Computed values

Calculations on the reaction Co(iPr-amd)2* → Co(CH3CH(CH3)NC(CH2)NCH(CH3)CH3)(iPr-amd)* + H* on Si-terminated CoSi2(111) precovered with 6.1 H per nm² (1.49 nm² cell, iPr-amd: N,N'-diisopropylacetamidinate) with harmonic transition-state theory on optB88-vdW//rev-vdW-DF2 (remark: the same calculation in rev-vdW-DF2 missed its lab check on clean surfaces' barriers; may be too fast, as any rise to the separated fragments isn't counted) yield a log10 of the forward rate constant in s⁻¹ (200 °C) of 4.9, a log10 of the forward rate constant in s⁻¹ (300 °C) of 6.2 and a log10 of the forward rate constant in s⁻¹ (400 °C) of 7.2.

Calculations on Si3H8* → SiH3SiHSiH3* + H* on Cl-precovered Ni/Si-terminated NiSi(111) (6.9 Cl/nm²) (slab cell with a surface area of 1.16 nm²) with optB88-vdW//rev-vdW-DF2 (remark: the same calculation in rev-vdW-DF2 missed its lab check on clean surfaces' barriers; no saddle was found on the path) yield an energy of the proposed path's top relative to the gas-phase reactant of 0.37 eV.

Calculations on an N vacancy near the interface of Si3N4 on the polar faces of GaN (2.2 Å into the amorphous Si3N4 from interface 2, the N face, (000-1), of GaN against Si3N4, at a site bonded to 3 Si, Fermi level at the VBM of GaN, against N2 molecules) with HISS (remark: one site in one model; a nearby site is lower; a lower state of another sort isn't counted; its rebonding leaves an atom further out short of a bond; not checked against measurements) yield a formation energy (charge +3) of -5.21 eV.

Calculations on a pair made of silicon incorporated on the hafnium sublattice and the oxygen self-interstitial in ZrHfO4 (Pc) (polar orthorhombic phase, Hf and Zr in alternate (001) planes, charge -1, spin 1/2, about C1 symmetry, nucleus: Zr with 8 O at 2.13 to 2.45 Å, 2.29 Å from the atom with the most spin) with r²SCAN on HSE06 geometries (remark: this charge is never the stable one; the isotropic part lacks core polarization; in a test radical the isotropic part was over 25% off the all-electron value) yield an axial ⁹¹Zr hyperfine coupling b (A∥ = a + 2b) of 0.69 MHz.

Calculations on a pair made of titanium incorporated on the silicon sublattice and an interstitial hydrogen atom in beta-Si3N4 (P63/m) (overall spin moment 1 μB when the defect charge is 0, 0 μB when it is -1, metastable arrangement when it is -1) with DD-r²SCAN (remark: a lower electronic state was found) yield a mass-weighted displacement ΔQ between the charge states (0/-1) of 1.98 amu^½ Å and a largest displacement of an atom between the charge states (0/-1) of 0.20 Å.

Calculations on the reaction PH2C(CH3)3(g) → PHC(CH3)3* + H* (dissociative adsorption) at the two atoms of one dimer (bare As and bare As) on clean InAs(001)-β2(2×4) (upper dimer, 2.96 nm² supercell) with r²SCAN+rVV10 (remark: this method missed its lab check on barriers; the adsorbed state is at another site) yield an activation barrier (from the adsorbed state) of 1.77 eV.

Calculations on the O atom (of those within 4 Å) whose 1s level changes most at an O vacancy (charge +2) in amorphous Ga-Zn-O with Ga:Zn = 5:1 with r²SCAN with half a core hole (remark: such values missed their lab check; a learned potential made the glass; some sites include a lasting rearrangement of the glass) yield an onset of the O K-edge absorption (where the cross-section reaches 0.25 Mb, with 1 eV broadening, calibrated to ZnO's measured peak, mean over 35 sites) of 532.72 eV, an onset of the O K-edge absorption (where the cross-section reaches 0.25 Mb, with 1 eV broadening, calibrated to ZnO's measured peak, lowest of 35 sites) of 531.76 eV, an onset of the O K-edge absorption (where the cross-section reaches 0.25 Mb, with 1 eV broadening, calibrated to ZnO's measured peak, highest of 35 sites) of 533.62 eV, a scatter (1σ) of the onset of the O K-edge absorption (over 35 sites) of 0.40 eV, an onset of the O K-edge absorption (where the cross-section reaches 0.25 Mb, with 1 eV broadening, calibrated to ZnO's measured peak, mean over the 6 sites where it's bonded to 2 Ga and 1 Zn) of 532.67 eV and an onset of the O K-edge absorption (where the cross-section reaches 0.25 Mb, with 1 eV broadening, calibrated to ZnO's measured peak, mean over the 20 sites where it's bonded to 3 Ga) of 532.80 eV.

Calculations on a Ga atom (with a share of the trapped electrons; neighbours O at 1.92, 1.93, 2.11 and 2.11 Å; nearest metal Ga at 2.48 Å; 2.54 Å from the defect) at an O vacancy holding one H (charge -1; as H on metal; the missing O was bonded to 1 In and 3 Ga; nearest metals Ga at 1.8 Å, Ga at 2.0 Å, In at 2.5 Å, Ga at 2.5 Å and Ga at 3.1 Å) in amorphous indium gallium zinc oxide with an atomic ratio of In:Ga:Zn = 1:4:1 with LAK ΔSCF on r²SCAN geometries (remark: not checked against measurements; a learned potential made the glass; metals trap two of the electrons, and in HSE06 such forms are almost never as stable as charge +1; without the cell's charged background, about 0.2 eV higher per unit of positive charge) yield a core-level Ga 2p binding-energy shift (relative to its element's mean in the defect-free film) of -0.65 eV.